{"formula": "V₂TaSiC₄", "sg": "P3m1, No. 156", "case": "+2% (101̄0) biaxial strain, out-of-plane dimension fixed", "xc": "r²SCAN+SOC", "calculated bandgap energy [eV]": 0.00}
{"formula": "Ti3Si", "sg": "Cmcm", "xc": "r²SCAN", "calculated bandgap energy [eV]": 0.00}